Computed values

Compound	Symmetry	Case	Functional	Remark	ΔE_sub [eV]
A15 IrNb3	-	Ge_{Nb} defect, 1 out of 24	optB86b-vdW	doubtful: it includes the strain energy of another functional's geometry	0.3
barium hafnium tantalum oxide (Ba2HfTaO6)	Fm-3m	Rb_{Ba} defect, 1 out of 8	r2SCAN+SOC	-	0.8
Sn3Te2S2	P-1	Bi substituting for Te, 1 in 10	rev-vdW-DF2	doubtful: it includes the strain energy of another functional's geometry	0.7
Cu3Au-type Ni3Pt	-	Au_{Ni} defect, 1 out of 24	hybrid DFT (HSE06)	doubtful: the cell isn't fully relaxed	-0.4
rubidium lithium telluride (RbLiTe)	P4/nmm	Cs_{Rb} defect, 1 out of 16	DFT (r2SCAN)	-	0.0
Ti-Pt-Zn compound Ti5PtZn2	C2/m	In_{Zn} defect, 1 out of 8	hybrid DFT (HSE06)	-	-0.1
Ni3Ge2	P2/c	As substituting for Ge (6-fold site), 1 in 12	MS-PBEl	doubtful: it includes the strain energy of another functional's geometry	0.3
beryllium phosphide (BeP2)	C2/c	Pb_{P} defect (site 1 of 5), 1 out of 16	hybrid DFT (HSE06)	doubtful: it includes the strain energy of another functional's geometry	2.9